Calculated properties

SrCu2Al9 [P6/mmm]
functional: MACE-MPA-0 (machine-learned potential)
remark: without LO-TO splitting
top optical phonon: 405 cm⁻¹

Pb5Se4Te [R-3m], at p = 6 GPa
functional: PBEsol
remark: without LO-TO splitting
top optical phonon: 164 cm⁻¹

B27 TiSi
functional: LDA
remark: without LO-TO splitting
top optical phonon: 468 cm⁻¹

Li2CrOCl5 [Cm]
functional: HSE06
remark: without LO-TO splitting
top optical phonon: 1107 cm⁻¹

InAl3P3Sb [Pmm2], (001) biaxial strain, ε∥ = +3%, ε⊥ = 0
functional: PBEsol
remark: without LO-TO splitting
top optical phonon: 392 cm⁻¹

Ba4SrO5 [I4/m], shear strain of +2.25% between the [110] and [001] directions
functional: r²SCAN
remark: without LO-TO splitting
top optical phonon: 309 cm⁻¹

Ni2AuSn2 [P3m1], at p = 6 GPa
functional: r²SCAN
remark: without LO-TO splitting
top optical phonon: 258 cm⁻¹

Mg2AsP7 [P1], (001) biaxial strain, ε∥ = +2%, ε⊥ = 0
functional: PBEsol
remark: without LO-TO splitting
top optical phonon: 460 cm⁻¹